Computed values

HSE06-D3(BJ)//r2SCAN+rVV10 gives the reaction O-H* + Ru(tmm)(CO)3 → O-Ru(CO)3(tmm·H)* (Ru(tmm)(CO)3 = tricarbonyl(trimethylenemethane)ruthenium) at a full inhibitor layer of butyltrihydroxysilane (bound by Si(nBu)(OH)3 + H* → SiC4H11O2* + H2O; 2.8 per nm²) on amorphous SiO2 with 4.1 OH per 100 Å² of surface (slab cell with a surface area of 1.45 nm²) (remark: not checked against measurements; one patch of a glass that a learned potential made; the slab has a lower form) a final-state energy with products adsorbed, relative to reactants at infinite separation of -0.15 eV.
DFT-r2SCAN predicts that a Zn atom (bonded to 3 O; to 4 O without the defect; 1.76 Å from the defect) at an O vacancy (charge 0; the missing O was bonded to 1 In and 3 Zn; nearest metals Zn at 1.6 Å, Zn at 1.8 Å, In at 1.9 Å, Zn at 2.5 Å and Ga at 3.3 Å) in glassy InGaZnO4 (remark: such values missed their lab check; a learned potential made the glass) has a C_Q(⁶⁷Zn) of 22.2 MHz and an EFG tensor asymmetry of 0.41.
rev-vdW-DF2 gives the reaction H2* → 2 H* on Ru(0001) precovered with 1.9 dmbd per nm² (1.59 nm² cell, dmbd: 2,3-dimethylbutadiene) a d(H–H) at the saddle point for the bond being cleaved of 1.06 Å, a ν_imag of the transition state (magnitude, slab frozen) of 473 cm-1 and a q_Bader(ads) at the TS of -0.14 e.
RPBE//r2SCAN+rVV10 predicts that the reaction O-H* + WF6 → O-WF5* + HF (first ligand exchange) on hydroxylated monoclinic-phase HfO2 (-111), OH site density 2.3 per nm² terminal plus 2.3 per nm² bridging (lateral cell area of 1.31 nm²) (remark: r2SCAN+rVV10 missed its lab check on barriers; other bonds change too; the saddle covers only part of the step) has an energy barrier measured from the adsorbed state of 0.38 eV, a ΔE‡ measured from the infinitely separated reactants of 0.19 eV and a reverse activation energy from the adsorbed products of 0.34 eV.
rev-vdW-DF2//r2SCAN+rVV10 gives a full inhibitor layer of tris(dimethylamino)(methyl)silane (bound by SiMe(NMe2)3 → SiC5H15N2* + C2H6N*) on Mo (110), bare (1.54 nm² supercell, coverage of 1.3 molecules/nm²) (remark: r2SCAN+rVV10 missed its lab check on layers' densities and losses) a mean energy of reaction per molecule of -3.06 eV and a reaction energy of putting back the most weakly held molecule of -2.71 eV.
transition-state theory on HSE06-D3(BJ)//r2SCAN+rVV10 with a ωB97M-V cluster correction predicts that the etch step (*Si)SiHCl2 + HCl(g) → *SiH + SiHCl3(g) (HCl breaking the last Si-Si back bond) on H/Si(111) at a coverage of one H on every top-layer Si atom (1.15 nm² slab model) (remark: r2SCAN+rVV10 missed its lab check on barriers) has a log10 of the reaction rate per free site in s⁻¹ from the gas phase at 1 Torr and 25 °C of -23.9, a log10 of the reaction rate per free site in s⁻¹ from the gas phase at 1 Torr and 250 °C of -12.6, a log10 of the reaction rate per free site in s⁻¹ from the gas phase at 1 Torr and 600 °C of -6.4, a log10 of the rate constant in s⁻¹ for passage from the adsorbed state through the TS at 25 °C of -18.1 and a log10 of the rate constant in s⁻¹ for passage from the adsorbed state through the TS at 250 °C of -5.6.
CCSD(T)//PBE0-D3(BJ) predicts that the gas-phase reaction SiH3(vinyl) → SiH4 + C2H2 (remark: not checked against measurements) has a one-step activation enthalpy at 298 K of 394.6 kJ mol⁻¹.
r2SCAN ΔSCF on HSE06 geometries gives an O atom (bonded to 2 Si at 1.63 to 1.66 Å with an angle of 130°; 3.4 Å from the defect's centre; 0.8 Å into the amorphous SiO2 from the interface) at a Si dangling bond (backed by three Si) (charge 0; spin moment 1 μB; 0.9 Å into the Si from the interface) in a stack of Si(001)–SiO2 interface model 3 (remark: atoms' shifts narrowly missed their lab check; one small model of the interface; the mean of any spin-split line) an O 1s core-level shift relative to the same atom in the defect-free structure of 0.00 eV.
HSE06+rVV10 on r2SCAN+rVV10 geometries gives single Au atom on freestanding pristine monolayer 1T-HfSe2 (remark: not checked against measurements) a permeation barrier across the sheet, referenced to the landing site of 1.70 eV and an activation energy for penetration of the sheet from its lowest-energy site of 1.73 eV.